DFT-r2SCAN run on tetragonal FeCo₃Al₂ in P4/mmm, no. 123 finished: cell length a = 2.837 Å, length of lattice vector c = 8.508 Å
DFT-r2SCAN run on orthorhombic La₂IrIn₈ in Cmmm, no. 65, Sr_La center, 1-in-6 replacement finished: cell length a = 6.684 Å, unit-cell parameter b = 6.708 Å, length of lattice vector c = 12.41 Å, average distance from the dopant site to its 13 nearest neighbors = 3.385 Å, ΔV/V (per-atom volumes) = 0.226 %